First-principles data

Sc2AsS (No. 166) | LDA | DOS within ~0.2 eV of E_F: 0.371 states/eV per atom | mean carrier speed at the Fermi energy: 6.228 10⁵ m/s
Ti6Nb2VZn3 (No. 65), +2.4% biaxial (001) strain at constant perpendicular cell length | r2SCAN | DOS within ~0.4 eV of E_F: 1.319 states/eV per atom | energy relative to the unstrained structure: 15.42 meV per atom | direction-averaged in-plane stress σ_ip (positive for tension): 5.853 GPa
LiCa2AgBr6 (No. 146) | r²SCAN+D4 | average electron effective mass: 0.41 m₀
PtP2 (No. 15) | r2SCAN | G_VRH: 83.26 GPa | Hill Young's modulus E_H: 209.4 GPa | Poisson's ratio from the Hill-averaged bulk and shear moduli: 0.258 | longitudinal sound velocity v_l (polycrystalline): 5.499 km s⁻¹ | isotropic aggregate V_S: 3.142 km s⁻¹